Computed values

When the (0001) surface of SrAg2S2 in P-3m1 (6.9 Å film) is calculated with PBEsol, the E_vac − E_VBM is 4.49 eV. When neutral antisite Nb on the Ru sublattice (8-fold site) in Al1 Nb2 Ru3 in P4/mmm (24-atom cell, from the pure elements) is calculated with PET-OMAD-S (machine-learned potential), the E_form is -0.08 eV. When Al7 Ge1 In4 P12 in P1 (close pair) is calculated with r2SCANh, the computed largest Eg near the Fermi energy is 1.223 eV and the computed occupied-unoccupied gap is 0.800 eV. We ran PET-OMat-S (machine-learned potential) on Ni1 Ru4 Si5 in C2/m and found that its E_f is -0.49 eV per atom.